At the r2SCAN meta-GGA level, an O atom (bonded to 2 Ga and 2 Zn; 2.98 Å from the defect) at an O vacancy holding one H (charge +1; as H on metal; the missing O was bonded to 2 Ga and 2 Zn; nearest metals Zn at 1.8 Å, Ga at 1.9 Å, Ga at 2.4 Å, Zn at 2.4 Å and Ga at 3.5 Å) in amorphous mixed oxide of indium, gallium and zinc in the atomic proportions 1:3:6 (remark: such values missed their lab check; a learned potential made the glass) shows a ¹⁷O quadrupolar coupling constant C_Q of -2.00 MHz and an EFG asymmetry parameter η of 0.53.
According to HSE06 on r2SCAN geometries, an O atom (bonded to 3 In and 1 Zn; 3.50 Å from the defect) at an O vacancy with one H 2.4 Å away (charge -1; as H on metal; the missing O was bonded to 1 In and 3 Zn; the metals nearest to the vacant site are In at 1.7 Å, Zn at 1.8 Å, Zn at 2.0 Å, Zn at 2.3 Å and In at 3.3 Å) in a-InZnO (In:Zn = 1:3) (remark: such values missed their lab check; a learned potential made the glass; it may ionize in a larger cell; metals trap two of the electrons, and in HSE06 such forms are almost never as stable as charge +1) has a ¹⁷O quadrupolar coupling constant C_Q of 4.16 MHz.
At the LAK on r2SCAN geometries level, an O atom (bonded to 3 In and 1 Ga; 2.97 Å from the defect) at an O vacancy holding one H (charge -1; as H on metal; the missing O was bonded to 2 In and 2 Ga; nearest metals Ga at 1.8 Å, In at 2.3 Å, In at 2.6 Å, Ga at 3.4 Å and Ga at 3.5 Å) in a-InGaO (In:Ga = 3:1) (remark: such values missed their lab check; a learned potential made the glass; the structure isn't a minimum in HSE06; it may ionize in a larger cell; metals trap two of the electrons, and in HSE06 such forms are almost never as stable as charge +1; includes a lasting rearrangement of the glass; the sign means little, as η is near 1) shows a ¹⁷O quadrupolar coupling constant C_Q of -2.92 MHz.
At the HSE06 on r2SCAN geometries level, an O atom (neighbours Ga at 1.85 Å (which has 3 O), Ga at 1.92 Å (5 O), Ga at 1.99 Å (5 O); 3.5 Å from the defect) at an O vacancy holding one H (charge -1; as H on metal; the missing O was bonded to 2 Ga and 2 Zn; nearest metals Ga at 1.8 Å, Zn at 2.1 Å, Zn at 2.1 Å, Ga at 2.4 Å and Ga at 3.3 Å) in a-GaZnO (Ga:Zn = 2:1) (remark: such values missed their lab check; a learned potential made the glass; metals trap two of the electrons; includes a lasting rearrangement of the glass) shows a ¹⁷O quadrupolar coupling constant C_Q of 3.61 MHz and an EFG asymmetry parameter η of 0.61.
According to HSE06 on r2SCAN geometries, an O atom (bonded to 1 In and 3 Zn; 3.15 Å from the defect) at an O vacancy holding one H (charge +1; as H on metal; the missing O was bonded to 4 Zn; nearest metals Zn at 1.9 Å, Zn at 2.0 Å, Zn at 2.0 Å, Zn at 2.6 Å and In at 3.0 Å) in amorphous In-Zn oxide (In:Zn = 1:5) (remark: such values missed their lab check; a learned potential made the glass) has a ¹⁷O quadrupolar coupling constant C_Q of 2.47 MHz.
At the LAK on r2SCAN geometries level, an O atom (bonded to 3 In and 1 Zn; to 3 In without the defect; 3.90 Å from the defect) at interstitial H (charge +1; as a hydroxyl; nearest metals Zn at 2.3 Å, Zn at 2.5 Å, In at 2.6 Å, In at 2.8 Å and In at 2.8 Å) in amorphous In-Ga-Zn oxide (In:Ga:Zn = 3:1:1) (remark: such values missed their lab check; a learned potential made the glass; includes a lasting rearrangement of the glass) shows a ¹⁷O quadrupolar coupling constant C_Q of 2.09 MHz.
At the HSE06 on r2SCAN geometries level, an O atom (neighbours Ga at 1.86 Å (which has 4 O), Zn at 2.05 Å (5 O), Zn at 2.06 Å (4 O), In at 2.20 Å (5 O); 2.38 Å from the defect) at an O vacancy with one H 2.7 Å away (charge -1; as H on metal; the missing O was bonded to 1 In and 2 Zn; the metals nearest to the vacant site are Zn at 1.2 Å, Zn at 1.8 Å, In at 2.3 Å, Ga at 2.9 Å and Ga at 2.9 Å) in amorphous InGaZnO$_{4}$ (a-InGaZnO$_{4}$) (remark: such values missed their lab check; a learned potential made the glass; metals trap two of the electrons, and in HSE06 such forms are almost never as stable as charge +1; the sign means little, as η is near 1) shows a ¹⁷O quadrupolar coupling constant C_Q of -1.24 MHz and an EFG asymmetry parameter η of 0.97.
At the r2SCAN with semicore states level, an O atom (bonded to 2 In and 2 Zn at 1.97 to 2.24 Å) in a-InZnO (In:Zn = 1:1) (quenched structure 6, no defects) (remark: such values missed their lab check; a learned potential made the glass) shows a ¹⁷O quadrupolar coupling constant C_Q of 3.25 MHz.